First-principles data

Calculations on an interstitial C atom close to the interface between SiO2 and 4H-SiC(1-100) (2.4 Å deep in the 4H-SiC at interface 1, +2 charge state bonded to 1 C + 2 Si, -2 charge state bonded to 1 C + 3 Si) with DFT-HSE06 (remark: one site in one model; the defect moves or rebonds away from this site; its depth differs with its charge; this method missed its lab check; includes rebonding) yield a Franck–Condon level for 0 → -1 above the valence band top of 4H-SiC of 3.58 eV, an E_relax after vertical transition (0 → -1) of 1.08 eV, a Franck–Condon level for -1 → 0 above the valence band top of 4H-SiC of 1.91 eV, an E_relax after vertical transition (-1 → 0) of 0.59 eV and a configuration-coordinate difference ΔQ between the 0 and -1 charge states of 4.4 amu^½ Å.